Calculated properties

At the r2SCAN level, the (010) Al₃GaN₂P₂ surface (space group Cm) (8.6 Å film) shows a γ_surf of 0.4 J m⁻².
According to r2SCAN, the (010) BaCaSi surface (space group Pnma) (10.0 Å film) has a γ_surf of 0.7 J m⁻².